Computed values

Crystal  Space group  Method  Cell volume per atom [Å3/atom]
La<sub>2</sub>CuZn  R3m, No. 160  r2SCAN+D3(BJ)  24